DFT results

the dissociative attachment process e + OsO2 → O + OsO⁻ in the gas phase was studied in CCSD(T)//ωB97X-D3(BJ) (remark: not checked against measurements; some of this molecule's thresholds have a large triples correction), where its thermochemical threshold energy at 0 K equals 4.42 eV. Within rev-vdW-DF2//r2SCAN+rVV10, the reaction AcOH → C2H3O2* + H* (by C-H scission; AcOH = acetic acid) on clean ruthenium (0001) surface (1.01 nm² supercell) (remark: not checked against measurements) is found to have a reaction energy (from the separated reactants to the adsorbed products, with the surface annealed) of -1.28 eV. Pt on Al's site paired with one Al vacancy in Pt2Al3 in P-3m1 was studied in r2SCAN (remark: not checked against measurements; its lowest form is 2 × Al vacancy plus Pt interstitial), where its migration volume (in the basal plane) equals 8.6 Å³, its Vineyard attempt frequency (in the basal plane) equals 9.2 THz and its magnitude of the saddle's imaginary frequency (in the basal plane) equals 2.7 THz. Within RPBE-D3//r2SCAN+rVV10, adsorption structure of N2H4 on bare, non-hydroxylated β-Ga2O3(010) (non-dissociative adsorption, θ = 0.73 nm⁻²) (remark: the surface is metastable, as it has a lower form) is found to have an adsorption energy (negative if bound) of -2.70 eV. Gd in place of Hf paired with a vacancy of O at the 180° domain wall on (010) in polar orthorhombic (Pca21) HfO2 (with the tetragonal pattern reversed and the polar layers in register, which is locally Pbca, charge +1, defect at (0, 0, 0) and (0.25, -0.25, 0.25) of the non-polar parent's cell, 3-fold O site, one defect per 53 Å² of wall, wall moving with oxygen crossing the cation plane) was studied in HSE06 on r2SCAN+rVV10 geometries (remark: not checked against measurements; uncorrected for its images' field, which can attract the wall), where its barrier for the wall to step through the defect (easier direction) equals 1.042 eV, its barrier for the wall to step through the defect (harder direction) equals 1.151 eV, its highest overall climb for the wall to pass the defect (easier direction) equals 1.113 eV and its highest overall climb for the wall to pass the defect (harder direction) equals 1.151 eV. Within B2GP-PLYP-D3(BJ)//ωB97X-D3(BJ), dissociative electron capture by gaseous TiF3(NH2) to form the TiF3⁻ anion and neutral NH2 (remark: not checked against measurements) is found to have a thermochemical threshold energy at 0 K of 2.64 eV. An O atom (bonded to 1 Ga and 3 Zn at 1.86 to 2.14 Å) in amorphous mixed oxide of indium, gallium and zinc in the atomic proportions 5:1:6 (sample 3, generated by quenching, no defect introduced) was studied in r2SCAN (remark: such values missed their lab check; a learned potential made the glass), where its quadrupole coupling C_Q of ¹⁷O equals -3.48 MHz and its field-gradient asymmetry η equals 0.22. The reaction MeSH → SMe* + H* (by S-H scission, opening one of the surface's Si-O bonds; MeSH = methanethiol) on amorphous SiO2 with 4.1 OH/nm² (1.45 nm² supercell) was studied in ωB97M-V//r2SCAN+rVV10 with a CCSD(T) cluster correction (remark: not checked against measurements; one patch of a glass that a learned potential made; the slab has a lower form), where its reaction energy (from the separated reactants to the adsorbed products) equals 0.21 eV. Within HSE06 on r2SCAN geometries, an O atom (neighbours Ga at 1.84 Å (which has 3 O), Zn at 1.92 Å (4 O), Ga at 2.18 Å (5 O); 2.02 Å from the defect) at an O vacancy holding one H (charge 0; as H on metal; the missing O was bonded to 2 Ga and 1 Zn; nearest metals Zn at 1.8 Å, Ga at 1.8 Å, Ga at 2.4 Å, Ga at 3.0 Å and Ga at 3.3 Å) in a-Ga-Zn-O (cation ratio Ga:Zn = 2:1) (remark: not checked against measurements; a learned potential made the glass; this form is never the stable one in HSE06) is found to have an isotropic ¹⁷O hyperfine coupling of -72.0 MHz, a principal ¹⁷O hyperfine value (smallest in size) of -48.0 MHz, a principal ¹⁷O hyperfine value (middle in size) of -49.0 MHz and a principal ¹⁷O hyperfine value (largest in size) of -119 MHz. The etch step (*Si)2SiF2 + HF(g) + H2O(g) → (*Si)SiF3 + *SiH + H2O(g) (HF breaking the Si-Si back bond, with H2O as the proton's relay; once the site has reacted with 1 HF) on dimerized Si0.5Ge0.5(100)-(2×1) with all dimer atoms singly capped by hydrogen (initial d(Si–F) = 1.60 and 1.61 Å, d(Si–Si) = 2.34 and 2.35 Å at the reacting Si, 2.35 Å bond cleaved, 1.22 nm² supercell) was studied in r2SCAN+rVV10 (remark: one random arrangement of the alloy; so low a frequency is only rough), where its lower bound on the transition state's imaginary frequency equals 111 cm-1. Within DD-PBE0 on HSE06 geometries, a silicon vacancy adjacent to a germanium substitutional (V_Si–Ge_Si) in elemental silicon-I (charge +1, spin 1/2, about Cs symmetry, nucleus: Si with 4 Si at 2.36 Å, 5.92 Å from the atom with the most spin, mean of 2 alike) (remark: sensitive to the k-mesh) is found to have a net spin on the atom (in its Voronoi cell) of 0.015 electrons. The solute element Si at the (111)-oriented free surface of copper in Fm-3m, cubic (stepped (557) surface, no reconstruction, close-packed A steps, one topmost-layer Cu in the middle of the 12.4 Å wide terrace replaced by Si every 7.6 Å along the step direction) was studied in PBEsol (remark: converged only to about 0.04 eV), where its change in the work function from the clean surface's equals 0.03 eV. Within DD-PBE0 on HSE06 geometries, a vacancy of Ga next to interstitial H in wurtzite GaN in P63mc (charge +1, spin 3/2, about Cs symmetry, nucleus: Ga with 4 N at 1.93 to 1.95 Å, 1.95 Å from the atom with the most spin, mean of 2 alike) (remark: a state with opposed spins is lower; the ground state is unsure) is found to have a quadrupole coupling eQVzz/h of ⁶⁹Ga of 12.0 MHz and a net spin on the atom (in its Voronoi cell) of -0.002 electrons. the ionization equilibrium [NbOCl(OH)3(H2O)]⁻ ⇌ H⁺ + [NbOCl(OH)4]²⁻ in water was studied in PBE0-D3(BJ)/SMD//B3LYP-D4 with 12 explicit outer waters (remark: the same calculation in ωB97M-V/SMD missed its lab check; the method's mean absolute error on like measurements is 2.2 log units; a species often fell apart among outer waters), where its pKa at 25 °C equals 7.4. Within RPBE, a near-interface Ge dangling bond with three O back-bonds at GeO2/Ge(001) (3.7 Å into the amorphous GeO2 from interface 2, total charge 0, reaction: Ge• + HCl → Ge-Cl + H) (remark: one path at one site in one model; the released atom ends up bonded, not free; an end point may not be fully relaxed; more than one step, with one saddle converged; the path dips below its start; not checked against measurements) is found to have a forward barrier of 1.64 eV. Within r2SCAN, a Ga atom (bonded to 4 O; 3.89 Å from the defect) at an O vacancy (charge +2; the missing O was bonded to 2 Ga and 1 Zn; nearest metals Ga at 2.3 Å, Zn at 2.7 Å, Ga at 3.2 Å, Ga at 3.4 Å and Zn at 3.5 Å) in amorphous mixed oxide of indium, gallium and zinc in the atomic proportions 1:3:2 (remark: such values missed their lab check; a learned potential made the glass) is found to have a quadrupole coupling C_Q of ⁷¹Ga of -24.5 MHz and a field-gradient asymmetry η of 0.34.